{"formula": "B2PN", "case": "2D sheet, in-plane strain: -3%, biaxial", "xc": "HSE03", "electron affinity [eV]": 2.69}
{"formula": "Ac2ZnPb", "sg": "Fm-3m", "xc": "DFT (r2SCAN)", "density of states within about 0.2 eV of the Fermi level [states/eV per atom]": 0.853, "mean Fermi velocity [10⁵ m/s]": 4.060, "shear modulus (Hill average) [GPa]": 17.04, "Young's modulus (Hill average) [GPa]": 45.33, "elastic constant C11 [GPa]": 58.49, "elastic constant C12 [GPa]": 37.59}
{"formula": "Ni3Te2", "sg": "P2_1/m", "case": "(001) in-plane biaxial strain of +1%", "xc": "rSCAN", "calculated band gap [eV]": 0.00}
{"formula": "PdNiGe2", "sg": "Pmn2_1", "case": "(010) in-plane biaxial strain of -0.8%", "xc": "DFT (PBE)", "volume [Å³ per atom]": 15.1}
{"formula": "GaAlPSb", "sg": "Pmm2", "xc": "DFT (PBE)", "volume [Å³ per atom]": 25.2}
{"formula": "hcp Y", "sg": "P63/mmc", "case": "+1.5% uniaxial strain along [11-20], other dimensions held", "xc": "r²SCAN+rVV10", "density of states within about 0.2 eV of the Fermi level [states/eV per atom]": 1.853, "mean Fermi velocity [10⁵ m/s]": 2.826, "energy relative to the unstrained cell [meV/atom]": 1.693, "uniaxial stress, positive in tension [GPa]": 1.159}
{"formula": "TiNbN2", "sg": "P-6m2", "case": "at 4 GPa", "xc": "PET-OMAD-S (machine-learned potential)", "remark": "without LO-TO splitting", "highest zone-center phonon [cm⁻¹]": 701}
{"formula": "Zn2InAl3O8", "sg": "Cm", "xc": "PBE+D3(BJ)", "remark": "doubtful", "hole mass (harmonic mean over directions) [m_e]": 2.079}
{"formula": "Ge3Hf3N8", "sg": "C2", "xc": "DFT (PBEsol)", "hole mass (harmonic mean over directions) [m_e]": 0.824}
{"formula": "AlTaO4", "sg": "P-4m2", "xc": "DFT (PBE)", "formation energy [eV per atom]": -2.70}
{"formula": "CaF2", "sg": "Fm-3m", "case": "+1.2% biaxial strain in the (001) plane", "lab value": "unstrained CaF2 (fluorite, Fm-3m): band gap 12.2 eV (low temperature)", "xc": "GW (G0W0 from PBE)", "calculated band gap [eV]": 10.44}
{"formula": "MnRh2Lu", "sg": "Fm-3m", "xc": "PET-OMat-S (machine-learned potential)", "remark": "without LO-TO splitting", "highest zone-center phonon [cm⁻¹]": 179}